DFT results

With PBE, we obtain for MnNi6S8 (Fm-3m) a mass per unit volume of 5.164 g cm⁻³, a mean distance to the closest neighbouring atom of 2.345 Å, a cell parameter a of 9.486 Å and an average S-site bond length (first coordination sphere) of 2.364 Å.

With PBEsol, we obtain for Ga3Zn5 (R-3m) a mass per unit volume of 7.188 g cm⁻³, a mean distance to the closest neighbouring atom of 2.675 Å, a cell parameter a of 5.882 Å, a c of 12.40 Å and an average Zn-site bond length (12 nearest neighbors) of 2.808 Å.

Calculations on YScInN3 (Imm2) with r²SCAN yield a mass per unit volume of 6.205 g cm⁻³, a mean distance to the closest neighbouring atom of 2.303 Å, a cell parameter a of 3.327 Å, a lattice constant b of 4.728 Å, a c of 9.892 Å and an average In-site bond length (6 nearest neighbors) of 2.369 Å.

With PBEsol, we obtain for AgTiSi2 (P4/nmm) a mass per unit volume of 5.900 g cm⁻³, a mean distance to the closest neighbouring atom of 2.626 Å, a cell parameter a of 3.673 Å, a c of 8.842 Å and an average Ti-site bond length (8 nearest neighbors) of 2.661 Å.